Task: estimate the HSE06 result for monoclinic LuWO<sub>4</sub> [P2/c, no. 13] (P = 15 GPa) (remark: doubtful: the run may have ended in a false, metastable or unconverged electronic or spin state).
Answer: calculated E<sub>g</sub> 0.0 eV